Calculated properties

Task: estimate the r2SCAN+rVV10 result for a (001) slab of Cd1 Hg1 Mg2 Se4 (I-42m) (top layer Hg (out of HgCd), then 2 Se, from the bulk band edges).
Answer: conduction band minimum below the vacuum level 4.58 eV

Task: estimate the r2SCAN+U result for delta-Mn2GeO4.
Answer: energy above the convex hull 17 meV per atom and density ρ 5.66 g/cm3
Experimentally, Mn2GeO4 (Pbam) has a density of 5.68 g/cm³ (δ, Sr2PbO4 type, X-ray density).

Task: estimate the r2SCAN+rVV10 with HSE06 band edges result for a tin-for-tellurium substitution in alpha-GeTe (R3m) (at the allowed chemical potentials that minimize its formation energy).
Answer: formation energy at the VBM for charge state +2 2.61 eV, formation energy at the VBM for charge state 0 1.90 eV, formation energy at the VBM for charge state -1 1.90 eV and formation energy at the VBM for charge state -2 1.90 eV

Task: estimate the r2SCAN result for a (110) slab of O8 Ti3 Zn2 (P4332) (top layer a half layer of Ti2O4, then 2 O).
Answer: γ_surf 0.76 J/m^2